First-principles data

compound; case; functional; remark; isotropic ¹¹⁵In hyperfine coupling [MHz]; principal ¹¹⁵In hyperfine value (smallest in size) [MHz]; principal ¹¹⁵In hyperfine value (middle in size) [MHz]; principal ¹¹⁵In hyperfine value (largest in size) [MHz]
amorphous In-Zn oxide (In:Zn = 5:1); "In atom (neighbours O at 2.12, 2.18, 2.22, 2.25 and 2.30 Å; nearest metal Zn at 2.88 Å; 1.95 Å from the defect) with the most spin in its sphere at an O vacancy (charge +1; the missing O was bonded to 1 In and 2 Zn; nearest metals Zn at 1.8 Å, In at 2.0 Å, Zn at 2.3 Å, In at 3.1 Å and In at 3.6 Å)"; LAK on r2SCAN geometries; "not checked against measurements; a learned potential made the glass; it may ionize in a larger cell; the isotropic part lacks core polarization; this form is never the stable one in HSE06"; 2054; 1977; 1981; 2203
amorphous mixed oxide of indium, gallium and zinc in the atomic proportions 4:2:3; "In atom (neighbours O at 2.05, 2.15, 2.15, 2.18 and 2.25 Å; nearest metal Zn at 3.00 Å; 5.08 Å from the defect) at an O vacancy (charge +1; the missing O was bonded to 1 In, 1 Ga and 2 Zn; nearest metals Ga at 1.9 Å, Zn at 2.2 Å, Zn at 2.2 Å, In at 2.9 Å and Ga at 3.2 Å)"; LAK on r2SCAN geometries; "not checked against measurements; a learned potential made the glass; the isotropic part lacks core polarization; this form is never the stable one in HSE06"; 48.5; 47.1; 47.3; 51.1